| Compound | Space group | Case | Method | Result |
|---|---|---|---|---|
| W2CoPt4Cu | Pmmm | Mn at the Cu position, 1 in 4 | PBEsol | near-Fermi-level density of states (DOS, window half-width ≈ 0.4 eV) 1.127 states/eV per atom; largest local magnetic moment (spin contribution) 1.195 Bohr magnetons |
| Y2TiPd9 | P4/mmm | neutral vacancy on the Pd sublattice (site 2 of 4), 24-atom cell | PBEsol | near-Fermi-level density of states (DOS, window half-width ≈ 0.4 eV) 0.469 states/eV per atom |
| HfZrTiTe6 | P3m1 | Y substituting for Hf, 1 in 4 | rVV10 | near-Fermi-level density of states (DOS, window half-width ≈ 0.4 eV) 0.403 states/eV per atom |
| LaRh | P21/m | - | r2SCAN | near-Fermi-level density of states (DOS, window half-width ≈ 0.4 eV) 0.460 states/eV per atom; Voigt–Reuss–Hill shear modulus 19.12 GPa; modulus of elasticity (Hill average) 53.10 GPa; Poisson's ratio (Hill) 0.389; longitudinal sound speed in the polycrystalline material 3.513 km s⁻¹; v_t (polycrystal) 1.500 km s⁻¹ |